DFT results

W3C (space group Pnma), on the lattice of Cr3C | PET-OMat-S (machine-learned potential) | bulk modulus K 999 GPa